{"formula": "trigonal CeOS", "sg": "P3m1", "case": "point defect V_O^{0} (site 2 of 3), supercell size: 36 atoms, reference: pure elements", "xc": "r²SCAN", "remark": "doubtful: it includes the strain energy of another functional's geometry", "formation energy [eV]": 4.74}
{"formula": "trigonal Si6Ge5Sn", "sg": "P3m1", "case": "point defect Mn_Si (site 4 of 6), substitution level 1/18", "xc": "r²SCAN+rVV10", "remark": "doubtful: it includes the strain energy of another functional's geometry", "substitution energy [eV]": 1.21}
{"formula": "orthorhombic nickel trialuminide", "sg": "Cmmm", "xc": "GGA-PBEsol", "lattice constant a [Å]": 5.205, "lattice constant b [Å]": 7.538, "lattice constant c [Å]": 2.832}
{"formula": "orthorhombic La2Al3In", "sg": "Pmm2", "case": "point defect Hg_Al (next to 3 Al), substitution level 1/12", "xc": "GGA-PBEsol", "lattice constant a [Å]": 3.816, "lattice constant b [Å]": 4.710, "lattice constant c [Å]": 8.172, "mean distance from the doped site to its 3 nearest neighbours [Å]": 2.709, "change in volume per atom [%]": 0.655}
{"formula": "cubic Zn4SO3", "sg": "P-43m", "xc": "PBEsol+D3", "bulk modulus [GPa]": 136}
{"formula": "trigonal WMoSi2C4", "sg": "P3m1", "xc": "r²SCAN", "lattice constant a [Å]": 3.097, "lattice constant c [Å]": 11.06}
{"formula": "monoclinic Hf2GeSiO8", "sg": "C2/m", "xc": "SevenNet-0 (machine-learned potential)", "volume [Å³/atom]": 10.7}
{"formula": "InAl2Sb3", "sg": "Cm", "case": "neutral In vacancy, 30-atom cell", "xc": "r²SCAN", "computed widest gap near the Fermi level [eV]": 1.019, "computed gap between filled and empty levels [eV]": 0.000}
{"formula": "monoclinic KH2PO3S", "sg": "Cm", "xc": "r²SCAN", "computed widest gap near the Fermi level [eV]": 5.353, "computed gap between filled and empty levels [eV]": 5.353}
{"formula": "MnZn5O6", "sg": "P3m1", "xc": "GGA-PBEsol", "density of states within about 0.4 eV of the Fermi level [states/eV per atom]": 0.059, "spin polarisation near the Fermi level [%]": 66.01, "largest spin moment on one atom [μB]": 4.287}
{"formula": "CdIn2Se4", "sg": "P-42m", "case": "neutral Cd vacancy, 28-atom cell", "xc": "GGA-PBEsol", "net spin moment of the cell [μB]": 2, "largest spin moment on one atom [μB]": 0.278}
{"formula": "orthorhombic In3Al2As4P", "sg": "Imm2", "xc": "GGA-PBE", "density [g/cm³]": 4.589, "mean distance to the nearest neighbour [Å]": 2.518, "lattice constant a [Å]": 4.210, "lattice constant b [Å]": 21.06, "lattice constant c [Å]": 5.952, "mean distance from As to its 4 nearest neighbours [Å]": 2.582}